Calculated properties

## Y3Ir7Ga2 in R-3m
r2SCAN meta-GGA results
n(Y 4d) per atom summed over filled states: 2.1
DOS-weighted average of E − E$_{F}$ over occupied Y 4d states: -2.86 eV
n(Ir 5d) per atom summed over filled states: 7.9
DOS-weighted average of E − E$_{F}$ over occupied Ir 5d states: -3.08 eV
n(Ga 4s) per atom summed over filled states: 1.1
DOS-weighted average of E − E$_{F}$ over occupied Ga 4s states: -7.52 eV

## Ca$_{3}$Mg$_{4}$Au$_{4}$ in No. 71
r2SCAN meta-GGA results
11 component of the elastic stiffness tensor in Voigt notation: 75.3 GPa
12 component of the elastic stiffness tensor in Voigt notation: 52.7 GPa
13 component of the elastic stiffness tensor in Voigt notation: 44.7 GPa
22 component of the elastic stiffness tensor in Voigt notation: 82.3 GPa
23 component of the elastic stiffness tensor in Voigt notation: 34.0 GPa
33 component of the elastic stiffness tensor in Voigt notation: 91.2 GPa

## Ba3CaGe2O8 in P-3m1
HSE06 hybrid DFT results
calculated electronic band gap: 5.99 eV

## Ag2MnSbS4 in Pmn21
r2SCAN meta-GGA results
n(Sb 5p) per atom summed over filled states: 2.4
n(S 3p) per atom summed over filled states: 4.8
DOS-weighted average of E − E$_{F}$ over occupied S 3p states: -3.37 eV